DFT results

Hg2 Mn2 Se1 Te3 (Cm, monoclinic)
functional: HSE06
magnetization M: 1.2 Bohr magnetons per atom

Co4 Mn1 Pd4 (I4/mmm, tetragonal)
functional: PBEsol
remark: without LO-TO splitting
top zone-centre optical mode: 274 cm⁻¹

FeCdGa5 (Ama2)
functional: PBEsol
atomic volume: 16 Å³/atom

CdZn3Se4 (P-4m2)
functional: PET-OMat-S (machine-learned potential)
bulk modulus K: 53 GPa

Hf5Ti3Ta6 (Pm)
functional: PBEsol
calculated VBM–CBM gap: 0.0 eV

Ca4 Sn2 Zn1 (R-3m, rhombohedral)
functional: PBEsol
atomic volume: 30 Å³/atom

I6 Rb2 Ru1 (Fm-3m, cubic)
functional: LDA
remark: doubtful: it includes the strain energy of another functional's geometry
enthalpy of formation: -1.0 eV per atom

L12 FePt3, +0.8% equibiaxial strain in (001)
functional: SevenNet-0 (machine-learned potential)
remark: not the ground state
E_strained − E_unstrained: 0.981 meV per atom
mean in-plane stress (negative in compression): 1.332 GPa